Simulation summary

Compound; Space group; Theory; Remark; Conduction-band effective mass [m_0]
YTlSnI6; P312; GGA-PBEsol; doubtful; 1.57